Computed values

According to ωB97M-V/SMD//B3LYP-D4, the first transition state in the aqueous cleavage of the Si-N bond of Si(OSiH3)2(NH2)-NHSiH3 (a cluster model of silicon oxynitride) by two HF (3 further explicit waters, etchant at 1 mol/L, its parts already together, associative path; at this point: Si-F forms and H transfer) has a Wiberg index of the scissile Si–N bond to the leaving group of 0.83, an IAO atomic charge at the Si centre of 1.85 e, an IAO charge q(N) of the leaving atom of -1.18 e and a WBI of the forming Si–F bond of 0.18.
At the ωB97M-V/SMD//B3LYP-D4 level, the second intermediate in the aqueous cleavage of the Si-N bond of Si(CH2SiH3)(OH)2-NHSiH3 (a cluster model of SiCN) by HO2⁻ (keeping its O-O bond) (3 further explicit waters, etchant at 1 mol/L, associative path; at this point: adduct) shows a Wiberg index of the scissile Si–N bond to the leaving group of 0.29, an IAO atomic charge at the Si centre of 1.73 e and an IAO charge q(N) of the leaving atom of -0.95 e.
At the ωB97M-V/SMD//B3LYP-D4 level, the second intermediate in the H2SO4-assisted hydrolysis of the Si–N bond of SiF3-NHSiH3 (silicon nitride cluster model) in aqueous solution (3 further explicit waters, etchant at 1 mol/L, its parts already together, associative path; at this point: adduct) shows a Wiberg index of the scissile Si–N bond to the leaving group of 0.47 and a Si-O WBO (newly formed bond) of 0.64.
At the ωB97M-V/SMD//B3LYP-D4 level, the second transition state in the aqueous cleavage of the Si-N bond of Si(OH)3-N(SiH3)2 (a cluster model of silicon nitride) by H2O2 (keeping its O-O bond) (3 further explicit waters, etchant at 1 mol/L, associative path; at this point: H transfer) shows a Wiberg index of the scissile Si–N bond to the leaving group of 0.51, an IAO atomic charge at the Si centre of 1.82 e and an IAO charge q(N) of the leaving atom of -1.24 e.
At the ωB97M-V/SMD//B3LYP-D4 level, the first transition state in the aqueous cleavage of the Si-N bond of SiF3-NHSiH3 (a cluster model of silicon nitride) by H3PO4 (6 further explicit waters, etchant at 1 mol/L, associative path; at this point: Si-O forms) shows a Wiberg index of the scissile Si–N bond to the leaving group of 0.85, an IAO atomic charge at the Si centre of 2.01 e, an IAO charge q(N) of the leaving atom of -1.20 e and a WBI of the forming Si–O bond of 0.20.
According to ωB97M-V/SMD//B3LYP-D4, the first saddle point on the aqueous path for Si-N bond cleavage in Si(NH2)(OH)2-NHSiH3, a cluster model of silicon nitride, by OH⁻ with N(CH3)4⁺ (3 further explicit waters, etchant at 1 mol/L, its parts already together, associative path; at this point: Si-O forms and H transfer) has a Wiberg index of the scissile Si–N bond to the leaving group of 0.75, an IAO atomic charge at the Si centre of 1.82 e, an IAO charge q(N) of the leaving atom of -1.19 e and a WBI of the forming Si–O bond of 0.15.
According to ωB97M-V/SMD//B3LYP-D4, the first transition state in the aqueous cleavage of the Si-N bond of Si(OH)3-NH2 (a cluster model of silicon nitride) by H3PO4 (6 further explicit waters, etchant at 1 mol/L, associative path; at this point: Si-O forms) (remark: the vibrations don't confirm a saddle) has a Wiberg index of the scissile Si–N bond to the leaving group of 0.50, an IAO atomic charge at the Si centre of 1.89 e, an IAO charge q(N) of the leaving atom of -0.78 e and a WBI of the forming Si–O bond of 0.17.
At the ωB97M-V/SMD//B3LYP-D4 level, TS3 for Si-N bond rupture in Si(OH)3-NHSiH3, a cluster representing silicon nitride, by the fluorine anion F⁻ in aqueous solution (4 further explicit waters, etchant at 1 mol/L, associative path; at this point: H transfer) shows a Wiberg index of the scissile Si–N bond to the leaving group of 0.35, an IAO atomic charge at the Si centre of 1.88 e and an IAO charge q(N) of the leaving atom of -0.94 e.